the product complex of the gas-phase silylation Cu(hfac)(vtms) + SiH4 → Cu(SiH3)(vtms) + Hhfac (singlet; Hhfac: hexafluoroacetylacetone (enol), hfac: hexafluoroacetylacetonate, vtms: vinyltrimethylsilane, SiC5H12) was studied in ωB97X-D3(BJ), where its relative entropy at 298 K and 1 bar (vs. separated reactants) equals -127.9 J/(mol K) and its total Hirshfeld charge of the reactant 1 fragment equals 0.22 e. Within ωB97X-D3(BJ), the reactant complex of the gas-phase ligand exchange WOCl4 + AlH(CH3)2 → WH(O)Cl3 + Al(CH3)2Cl (singlet) is found to have a relative entropy at 298 K and 1 bar (vs. separated reactants) of -168.2 J/(mol K), a r(W–Al) for the extra bond linking the two reactants of 2.84 angstrom, a W–Al Mayer BO (additional inter-reactant bond) of 0.20, a r(O–Al) for the extra bond linking the two reactants of 1.87 angstrom, an O–Al Mayer BO (additional inter-reactant bond) of 0.60 and a total Hirshfeld charge of the reactant 1 fragment of -0.08 e. the product complex of the gas-phase protolysis IrCp(CO)2 + CH3OH → Ir(CH3O)(CO)2 + CpH (singlet) was studied in ωB97X-D3(BJ), where its relative entropy at 298 K and 1 bar (vs. separated reactants) equals -156.6 J/(mol K) and its total Hirshfeld charge of the reactant 1 fragment equals 0.21 e. Within ωB97X-D3(BJ), the reactant complex of the gas-phase oxidative addition NbCp(CO)3 + NH3 → NbH(NH2)Cp(CO)3 (singlet) is found to have a relative entropy at 298 K and 1 bar (vs. separated reactants) of -146.8 J/(mol K) and a total Hirshfeld charge of the reactant 1 fragment of -0.23 e. an intermediate minimum on the potential energy surface for the gas-phase ligand exchange MoF6 + AlI3 → MoF5I + AlFI2 (singlet state, old and new bonds both present) was studied in ωB97X-D3(BJ), where its relative entropy at 298 K and 1 bar (vs. separated reactants) equals -163.7 J/(mol K) and its total Hirshfeld charge of the reactant 1 fragment equals -0.05 e. the reactant complex of the gas-phase ligand exchange Nb((CH3)3CN)(N(CH3)2)3 + BH3 → NbH((CH3)3CN)(N(CH3)2)2 + BH2N(CH3)2 (S = 0) was studied in ωB97X-D3(BJ), where its relative entropy at 298 K and 1 bar (vs. separated reactants) equals -162.3 J/(mol K), its r(Nb–B) for the extra bond linking the two reactants equals 2.54 angstrom, its Nb–B Mayer BO (additional inter-reactant bond) equals 0.18, its r(N–B) for the extra bond linking the two reactants equals 1.56 angstrom, its N–B Mayer BO (additional inter-reactant bond) equals 0.65 and its total Hirshfeld charge of the reactant 1 fragment equals 0.35 e. an intermediate minimum on the potential energy surface for the gas-phase ligand exchange AlF3 + Al(CH3)3 → Al(CH3)F2 + Al(CH3)2F (singlet state, old and new bonds both present) was studied in ωB97X-D3(BJ), where its relative entropy at 298 K and 1 bar (vs. separated reactants) equals -166.3 J/(mol K), its length of the additional Al–Al bond between the two reactants equals 2.67 angstrom, its Mayer BO of the additional intermolecular Al-Al bond between the reactants equals 0.12 and its total Hirshfeld charge of the reactant 1 fragment equals -0.18 e. the reactant-side complex on the gas-phase abstraction pathway from ZnCl2 + H to ZnCl + HCl (calculated as a doublet) was studied in ωB97X-D3(BJ), where its relative entropy at 298 K and 1 bar (vs. separated reactants) equals -67.7 J/(mol K), its r(Zn–H) for the extra bond linking the two reactants equals 2.05 angstrom, its Zn–H Mayer BO (additional inter-reactant bond) equals 0.24, its total Hirshfeld charge of the reactant 1 fragment equals -0.08 e and its net spin population on the first reactant fragment equals 0.26. the reactant complex of the gas-phase protolysis Ga(C2H5)3 + CH3OH → Ga(C2H5)2(CH3O) + C2H6 (singlet) was studied in ωB97X-D3(BJ), where its relative entropy at 298 K and 1 bar (vs. separated reactants) equals -157.1 J/(mol K) and its total Hirshfeld charge of the reactant 1 fragment equals -0.22 e. Within ωB97X-D3(BJ), an intermediate minimum on the potential energy surface for the gas-phase ligand exchange TiBr4 + AlH(CH3)2 → TiHBr3 + Al(CH3)2Br (singlet state, old and new bonds both present) is found to have a relative entropy at 298 K and 1 bar (vs. separated reactants) of -156.1 J/(mol K), a r(Ti–Al) for the extra bond linking the two reactants of 3.05 angstrom, a Ti–Al Mayer BO (additional inter-reactant bond) of 0.21 and a total Hirshfeld charge of the reactant 1 fragment of 0.02 e. the reactant complex of the gas-phase abstraction Pt(CH3)2(cod) + H → Pt(cyclo[CH2CH2CHCHCH2CHCHCH])(CH3)2 + H2 (doublet; cod: 1,5-cyclooctadiene) was studied in ωB97X-D3(BJ), where its relative entropy at 298 K and 1 bar (vs. separated reactants) equals -99.7 J/(mol K), its r(Pt–H) for the extra bond linking the two reactants equals 1.63 angstrom, its Pt–H Mayer BO (additional inter-reactant bond) equals 0.80, its total Hirshfeld charge of the reactant 1 fragment equals 0.07 e and its net spin population on the first reactant fragment equals 0.80. the precomplex for the vapor-phase addition of MoCl5 to cyclic NHSiH2NHSiH2 forming Mo(NHSiH2NHSiH2Cl)Cl4 (doublet; second reactant: a molecular model of a silazane ring of two Si; surface modeled: silicon nitride) was studied in ωB97X-D3(BJ) (remark: a structure keeps a stray imaginary mode), where its relative entropy at 298 K and 1 bar (vs. separated reactants) equals -183.7 J/(mol K). the product complex in the TaBr4 + SiBrCl3 abstraction channel of the gas-phase TaBr5 + SiCl3 reaction (calculated as a doublet) was studied in ωB97X-D3(BJ), where its relative entropy at 298 K and 1 bar (vs. separated reactants) equals -170.8 J/(mol K), its r(Ta–Cl) for the extra bond linking the two reactants equals 2.84 angstrom, its Ta–Cl Mayer BO (additional inter-reactant bond) equals 0.24, its total Hirshfeld charge of the reactant 1 fragment equals -0.26 e and its net spin population on the first reactant fragment equals 0.96. Within ωB97X-D3(BJ), the post-reaction complex for the gas-phase silyl transfer WBr5 + Si2H6 → W(SiH3)Br4 + SiH3Br (calculated as a doublet) is found to have a relative entropy at 298 K and 1 bar (vs. separated reactants) of -160.7 J/(mol K), a r(W–H) for the extra bond linking the two reactants of 1.89 angstrom, a W–H Mayer BO (additional inter-reactant bond) of 0.41, a r(Br–Si) for the extra bond linking the two reactants of 2.73 angstrom, a Br–Si Mayer BO (additional inter-reactant bond) of 0.35 and a total Hirshfeld charge of the reactant 1 fragment of -0.17 e. Within ωB97X-D3(BJ), an intermediate of the gas-phase ligand exchange Rh(CH2CHCH2)(CO)2 + BH3 → RhH(CO)2 + BH2CH2CHCH2 (singlet, with both the old and the new bonds) is found to have a relative entropy at 298 K and 1 bar (vs. separated reactants) of -153.4 J/(mol K), a r(Rh–B) for the extra bond linking the two reactants of 2.30 angstrom, a Rh–B Mayer BO (additional inter-reactant bond) of 0.29, a r(Rh–H) for the extra bond linking the two reactants of 2.06 angstrom, a Rh–H Mayer BO (additional inter-reactant bond) of 0.15 and a total Hirshfeld charge of the reactant 1 fragment of 0.28 e. Within ωB97X-D3(BJ), the reactant complex of the gas-phase abstraction MoO2I2 + CH3 → MoO2I + CH3I (doublet) is found to have a relative entropy at 298 K and 1 bar (vs. separated reactants) of -121.0 J/(mol K), a r(Mo–C) for the extra bond linking the two reactants of 2.09 angstrom, a Mo–C Mayer BO (additional inter-reactant bond) of 1.08, a total Hirshfeld charge of the reactant 1 fragment of 0.08 e and a net spin population on the first reactant fragment of 1.00. Within ωB97X-D3(BJ), the association complex formed by IrF6 and Al(C2H5)3 in the gas phase before they exchange ligands to yield Ir(C2H5)F5 and Al(C2H5)2F (quartet spin state) is found to have a relative entropy at 298 K and 1 bar (vs. separated reactants) of -147.4 J/(mol K), a r(F–Al) for the extra bond linking the two reactants of 1.96 angstrom, a F–Al Mayer BO (additional inter-reactant bond) of 0.43, a total Hirshfeld charge of the reactant 1 fragment of -0.22 e and a net spin population on the first reactant fragment of 2.01. Within ωB97X-D3(BJ), the reactant complex of the gas-phase reaction Al(CH3CH(CH3)O)(CH3)2 + Si(CH3)(OSiH3)3 → Al(CH3)3 + Si(OSiH3)3(OCH(CH3)2) (singlet; second reactant: a molecular model of a methyl; surface modeled: a low-k organosilicate) is found to have a relative entropy at 298 K and 1 bar (vs. separated reactants) of -237.7 J/(mol K), a r(Al–O) for the extra bond linking the two reactants of 1.88 angstrom, an Al–O Mayer BO (additional inter-reactant bond) of 0.58 and a total Hirshfeld charge of the reactant 1 fragment of 0.06 e. the product complex of the gas-phase ligand exchange MoF5 + BH3 → MoHF4 + BH2F (doublet) was studied in ωB97X-D3(BJ), where its relative entropy at 298 K and 1 bar (vs. separated reactants) equals -146.3 J/(mol K), its r(F–B) for the extra bond linking the two reactants equals 1.57 angstrom, its F–B Mayer BO (additional inter-reactant bond) equals 0.60, its total Hirshfeld charge of the reactant 1 fragment equals 0.12 e and its net spin population on the first reactant fragment equals 0.98. the reactant complex of the gas-phase protolysis NbCl5 + CH3OH → Nb(CH3O)Cl4 + HCl (singlet) was studied in ωB97X-D3(BJ), where its relative entropy at 298 K and 1 bar (vs. separated reactants) equals -144.5 J/(mol K) and its total Hirshfeld charge of the reactant 1 fragment equals -0.19 e. Within ωB97X-D3(BJ), the reactant-complex minimum on the gas-phase potential energy surface for the oxidative addition IrCl3 + HCl → IrHCl4 (multiplicity = 3) is found to have a relative entropy at 298 K and 1 bar (vs. separated reactants) of -135.3 J/(mol K), a total Hirshfeld charge of the reactant 1 fragment of -0.28 e and a net spin population on the first reactant fragment of 1.96. Within ωB97X-D3(BJ), the reactant complex of the gas-phase reaction Si(OCH3)3(CH2CH2CH3) + Si(O)(OSiH3)3 → Si(OCH3)3(CH2CH2CH2) + Si(OH)(OSiH3)3 (doublet; second reactant: a molecular model of a non-bridging oxygen, which is an Si-O radical; surface modeled: silica) is found to have a relative entropy at 298 K and 1 bar (vs. separated reactants) of -234.1 J/(mol K), a total Hirshfeld charge of the reactant 1 fragment of 0.12 e and a net spin population on the first reactant fragment of 0.05. Within ωB97X-D3(BJ) (ωB97X-V for some structures), the reactant complex of the gas-phase oxidative addition Ru(cymene) + HI → RuH(cymene)I (triplet; cymene: p-cymene) is found to have a relative entropy at 298 K and 1 bar (vs. separated reactants) of -133.0 J/(mol K). Within ωB97X-D3(BJ), the reactant complex of the gas-phase abstraction Ir(MeCp)(cod) + CH3 → Ir(cyclo[C(CH2)CHCHCHCH])(cod) + CH4 (doublet; cod: 1,5-cyclooctadiene) is found to have a relative entropy at 298 K and 1 bar (vs. separated reactants) of -109.1 J/(mol K), a total Hirshfeld charge of the reactant 1 fragment of 0.00 e and a net spin population on the first reactant fragment of 0.03.